With HSE, we obtain for cesium silver hafnium fluoride (CsAgHfF$_6$) [P312, No. 149] (shear strain of +6.75% between the [1$\bar{1}$00] and [11$\bar{2}$0] directions) a theoretical direct band gap of 5.436 eV, a strain energy per atom of 1.805 meV per atom and a shearing stress (τ) of 0.380 GPa. With HSE, we obtain for ZnGeP2 [I-42d] (on the lattice of ZnGeAs2) a theoretical direct band gap of 1.389 eV. As measured, unstrained ZnGeP2 (chalcopyrite, I-42d) has a smallest direct gap of 2.37 eV (300 K, A transition, pseudodirect material). Calculations on AsSeCl [P3m1] with HLE16 yield a theoretical direct band gap of 1.563 eV. Calculations on rhombohedral BaTiO3 [R3m] with HSE yield a theoretical direct band gap of 4.132 eV. In experiments on BaTiO3 (tetragonal, P4mm), the smallest direct gap is 3.05 eV (single crystal, 298 K, from k^2 extrapolation, optical absorption edge). With HSE, we obtain for Ag2Al2STeSe2 [C2] a theoretical direct band gap of 2.322 eV. With evGW0@r2SCAN, we obtain for NaAlH2 [Cmcm] a theoretical direct band gap of 1.997 eV. With GLLB-SC, we obtain for beryllium cadmium telluride (BeCd$_5$Te$_6$) [R3, No. 146] a theoretical direct band gap of 1.771 eV. Calculations on CZTS [I$\bar{4}$, No. 82] (uniaxially strained by -3% along [001]) with B1WC yield a theoretical direct band gap of 1.179 eV.